{"formula": "Hg2CdSeS2", "sg": "Cmc21", "xc": "r²SCAN+rVV10", "density [g/cm³]": 6.86, "energy above competing phases [meV/atom]": 43, "cohesive energy [eV/atom]": 2.33}
{"formula": "rhombohedral TiVO3", "sg": "R-3, no. 148", "xc": "r²SCAN+U", "density [g/cm³]": 4.65, "energy above competing phases [meV/atom]": -29}
{"formula": "La2IrGa", "sg": "P21/m", "xc": "r2SCAN", "density [g/cm³]": 8.52, "energy above competing phases [meV/atom]": 38, "cohesive energy [eV/atom]": 5.20, "states at Fermi level [per eV per atom]": 0.80}
{"formula": "monoclinic ZrTaO4", "sg": "P21/c, no. 14", "xc": "r²SCAN+rVV10", "density [g/cm³]": 7.59, "energy above competing phases [meV/atom]": 124, "cohesive energy [eV/atom]": 7.53, "states at Fermi level [per eV per atom]": 0.49}
{"formula": "rock-salt nickel(II) oxide", "expt.": "density 6.81 g/cm³, cohesive energy 4.7237 eV per atom (cubic, 0 K)", "xc": "r2SCAN", "density [g/cm³]": 6.88, "energy above competing phases [meV/atom]": -60, "cohesive energy [eV/atom]": 4.91}
{"formula": "trigonal HfCo3Al2", "sg": "P-3m1, no. 164", "xc": "r2SCAN", "density [g/cm³]": 8.74, "energy above competing phases [meV/atom]": 40, "cohesive energy [eV/atom]": 5.13, "states at Fermi level [per eV per atom]": 0.26}
{"formula": "tetragonal Ti6Ni7", "sg": "I4/mmm, no. 139", "xc": "r2SCAN", "density [g/cm³]": 6.79, "energy above competing phases [meV/atom]": 52, "cohesive energy [eV/atom]": 5.03, "states at Fermi level [per eV per atom]": 0.78}
{"formula": "monoclinic Hg2CdSe3", "sg": "Cc, no. 9", "xc": "r²SCAN+rVV10", "density [g/cm³]": 7.21, "energy above competing phases [meV/atom]": 20, "cohesive energy [eV/atom]": 2.21}
{"formula": "rhombohedral praseodymium aluminum borate (PrAl3(BO3)4)", "sg": "R32, no. 155", "xc": "r2SCAN", "density [g/cm³]": 4.10, "energy above competing phases [meV/atom]": -7}
{"formula": "beta-zinc molybdate", "expt.": "ZnMoO4 (P-1): density 4.34 g/cm³", "xc": "r2SCAN", "density [g/cm³]": 5.72, "energy above competing phases [meV/atom]": -26, "cohesive energy [eV/atom]": 5.06}
{"formula": "monoclinic La4B2N5", "sg": "C2/m, no. 12", "xc": "optB86b-vdW", "density [g/cm³]": 6.61, "energy above competing phases [meV/atom]": -2, "states at Fermi level [per eV per atom]": 0.13}
{"formula": "GdSnTe", "sg": "P4/nmm", "xc": "r2SCAN", "density [g/cm³]": 7.74, "energy above competing phases [meV/atom]": 30, "cohesive energy [eV/atom]": 4.28, "states at Fermi level [per eV per atom]": 0.45}
{"formula": "antiperovskite Ba3SnO", "sg": "Pm-3m", "xc": "r2SCAN", "density [g/cm³]": 5.54, "cohesive energy [eV/atom]": 4.05, "states at Fermi level [per eV per atom]": 0.02}
{"formula": "rhombohedral Sn3Te4", "sg": "R-3m, no. 166", "xc": "r2SCAN", "density [g/cm³]": 6.25, "states at Fermi level [per eV per atom]": 0.50}
{"formula": "orthorhombic HfZr2Bi3", "sg": "Cmcm, no. 63", "xc": "r2SCAN", "density [g/cm³]": 10.90, "energy above competing phases [meV/atom]": -9, "cohesive energy [eV/atom]": 4.51, "states at Fermi level [per eV per atom]": 0.58}
{"formula": "monoclinic YCuSi2", "sg": "C2/m, no. 12", "xc": "r2SCAN", "density [g/cm³]": 5.14, "energy above competing phases [meV/atom]": 50, "cohesive energy [eV/atom]": 4.95, "states at Fermi level [per eV per atom]": 0.14}
{"formula": "orthorhombic ordered HfGe0.5Si0.5", "sg": "Amm2, no. 38", "xc": "r2SCAN", "density [g/cm³]": 10.91, "energy above competing phases [meV/atom]": 27, "cohesive energy [eV/atom]": 6.11, "states at Fermi level [per eV per atom]": 0.22}
{"formula": "trigonal Pb2La4Cl3", "sg": "P-3m1, no. 164", "xc": "rev-vdW-DF2", "density [g/cm³]": 6.28, "energy above competing phases [meV/atom]": 110, "states at Fermi level [per eV per atom]": 0.36}
{"formula": "monoclinic Ac5Rh2O12", "sg": "C2/m, no. 12", "xc": "r2SCAN", "density [g/cm³]": 8.06, "energy above competing phases [meV/atom]": -15, "cohesive energy [eV/atom]": 6.04}
{"formula": "tetragonal BeZnGe2As4", "sg": "I-4, no. 82", "xc": "r2SCAN", "density [g/cm³]": 5.10, "energy above competing phases [meV/atom]": 9, "cohesive energy [eV/atom]": 3.29}
{"formula": "rhombohedral Mg2P2Se6", "sg": "R-3, no. 148", "xc": "r²SCAN+rVV10", "density [g/cm³]": 4.06, "energy above competing phases [meV/atom]": -94, "cohesive energy [eV/atom]": 3.42}
{"formula": "tetragonal CuGaGeS4", "sg": "I-4, no. 82", "expt.": "CuGaGeS4 (tetragonal): density 3.83 g/cm³ (directly measured density)", "xc": "r2SCAN", "density [g/cm³]": 3.93, "energy above competing phases [meV/atom]": 2, "cohesive energy [eV/atom]": 3.78}
{"formula": "orthorhombic CsLaZnTe3", "sg": "Cmcm, no. 63", "expt.": "density 5.248 g/cm³ (orthorhombic, 153 K, calculated from X-ray cell)", "xc": "r2SCAN", "density [g/cm³]": 5.02, "energy above competing phases [meV/atom]": -4, "cohesive energy [eV/atom]": 3.52}
{"formula": "monoclinic V2O3(OH)2", "sg": "C2/m, no. 12", "xc": "r²SCAN+rVV10", "density [g/cm³]": 3.62, "energy above competing phases [meV/atom]": 50, "cohesive energy [eV/atom]": 5.29}
{"formula": "triclinic scandium disilicate (Sc2Si2O7)", "sg": "P-1, no. 2", "expt.": "Sc2Si2O7 (C2/m): density 3.39 g/cm³", "xc": "r2SCAN", "density [g/cm³]": 3.43, "energy above competing phases [meV/atom]": 96, "cohesive energy [eV/atom]": 6.73}
{"formula": "Sc3CoGa5", "sg": "Amm2", "xc": "r2SCAN", "density [g/cm³]": 5.92, "energy above competing phases [meV/atom]": 49, "cohesive energy [eV/atom]": 4.05, "states at Fermi level [per eV per atom]": 0.22}
{"formula": "orthorhombic Sc5Si2Sb2", "sg": "Cmce, no. 64", "xc": "r2SCAN", "density [g/cm³]": 4.50, "energy above competing phases [meV/atom]": -27, "cohesive energy [eV/atom]": 4.82, "states at Fermi level [per eV per atom]": 0.72}
{"formula": "orthorhombic Tl2Cu2SnS4", "sg": "Ibam, no. 72", "xc": "r2SCAN", "density [g/cm³]": 6.28, "energy above competing phases [meV/atom]": 35, "cohesive energy [eV/atom]": 3.42}
{"formula": "tetragonal CuIn5Se8", "sg": "P-42m, no. 111", "xc": "r2SCAN", "density [g/cm³]": 5.34, "energy above competing phases [meV/atom]": -2, "cohesive energy [eV/atom]": 3.23}
{"formula": "monoclinic Cu2ScTe3", "sg": "C2/m, no. 12", "xc": "r²SCAN+rVV10", "density [g/cm³]": 6.24, "energy above competing phases [meV/atom]": 9, "cohesive energy [eV/atom]": 3.97, "states at Fermi level [per eV per atom]": 0.38}
{"formula": "tetragonal LiBa2CuN2", "sg": "P42/mnm, no. 136", "xc": "r²SCAN+rVV10", "density [g/cm³]": 5.24, "energy above competing phases [meV/atom]": 30, "cohesive energy [eV/atom]": 3.82, "states at Fermi level [per eV per atom]": 0.12}
{"formula": "SnVO4", "sg": "Cmmm", "xc": "r2SCAN", "density [g/cm³]": 5.92, "energy above competing phases [meV/atom]": 43, "cohesive energy [eV/atom]": 5.43}